Calculated properties

formula & symmetry & case & method & remark & surface energy [J/m²] & experimental value \\
\hline
beta-Sn$_{3}$N$_{4}$ & P6$_{3}$/m, no. 176 & (0001) facet, film 8.6 angstroms in thickness & PBEsol & - & 1.72 & - \\
CdSe & Fm-3m, no. 225 & (001) facet, film 17.2 angstroms in thickness & PBE & - & 0.22 & - \\
InAlP$_{2}$ & Pmc2$_{1}$, no. 26 & (010) facet, film 6.9 angstroms in thickness & PET-OMat-S+D3(BJ) (machine-learned potential) & - & 0.81 & - \\
LiFe$_{6}$Ge$_{4}$ & R-3m, no. 166 & (0001) facet, film 12.8 angstroms in thickness & PBEsol & - & 1.75 & - \\
FeB-type HfSi & - & (001) facet, film 13.0 angstroms in thickness & PET-MAD-S 1.6 (machine-learned potential) & - & 2.40 & - \\
SnGeSSe & R3m, no. 160 & (11-20) facet, film 8.0 angstroms in thickness & r²SCAN & - & 0.19 & - \\
niccolite (NiAs) & - & (11-20) facet, film 3.6 angstroms in thickness & MACE-MPA-0 (machine-learned potential) & - & 0.74 & - \\
rock-salt RbBr & Fm-3m & (110) surface, 14.9 Å film & SevenNet-l3i5+D3(BJ) (machine-learned potential) & - & 0.26 & - \\
GeBiTe$_{2}$ & R-3m, no. 166 & (11-20) facet, film 8.3 angstroms in thickness & PBEsol & - & 0.35 & - \\
alpha-Ti & P63/mmc & (11-20) surface, 4.3 Å film & LDA & - & 2.33 & Ti (P63/mmc): mean surface energy = 1.7 J/m² \\
AlB2N3 & I-4m2 & (100) surface, 6.8 Å film & PBEsol & - & 2.30 & - \\
HfZr2CN2 & Immm & (010) surface, 9.2 Å film & PBE & - & 1.46 & - \\
Fe$_{2}$SeTe & P-6m2, no. 187 & (11-20) facet, film 3.9 angstroms in thickness & PBEsol & - & 0.49 & - \\
CuPt-ordered InGaSb2 & R3m & (11-20) surface, 11.4 Å film & PBE & - & 0.37 & - \\
SnSiO$_{4}$ & Cmmm, no. 65 & (010) facet, film 9.7 angstroms in thickness & PBE & doubtful: it includes the strain energy of another functional's geometry & 1.24 & - \\
Fe3Co & Cmmm & (010) surface, 4.0 Å film & PBEsol & - & 2.68 & - \\
L11 CoPt & - & (10-10) facet, film 5.4 angstroms in thickness & PBEsol & - & 2.29 & - \\
AgAl6 & C2/m & (100) surface, 4.3 Å film & PBEsol & - & 1.16 & - \\
Hf$_{6}$CN$_{5}$ & C2/m, no. 12 & (100) facet, film 13.5 angstroms in thickness & AM05 & doubtful: it includes the strain energy of another functional's geometry & 1.57 & - \\
CdHgAsI & R3m, no. 160 & (11-20) facet, film 4.4 angstroms in thickness & LDA & - & 0.19 & - \\
TaRuN & P4/nmm, no. 129 & (100) facet, film 4.5 angstroms in thickness & PET-MAD-S 1.6 (machine-learned potential) & - & 3.10 & - \\
TaNbCN & R3m, no. 160 & (11-20) facet, film 4.7 angstroms in thickness & MACE-MPA-0 (machine-learned potential) & - & 2.51 & - \\
TaNbAsP & Imm2, no. 44 & (100) facet, film 5.0 angstroms in thickness & PBEsol & - & 2.70 & - \\
YSc$_{2}$InN$_{4}$ & I-4m2, no. 119 & (100) facet, film 11.6 angstroms in thickness & PBEsol & - & 1.06 & - \\